Q: What does HSE give for Ti2Hf2Se5S3 (space group P1) (remark: doubtful: it includes the strain energy of another functional's geometry)?
A: The energy of mixing from HfTiS4 and HfTiSe4 in the C2/c structure is 2.604 meV/atom.